Crystal, Space group, Functional, Remark, "E_mix (ref. YAlO3 and InAlO3, both Imma) [meV/atom]"
YInAl2O6 (yttrium indium aluminum oxide), Imm2, WC, doubtful: it includes the strain energy of another functional's geometry, 12.52